Calculated properties

formula; theory; high-frequency relative permittivity
monoclinic sodium hexafluoroaluminate; B3LYP; 1.80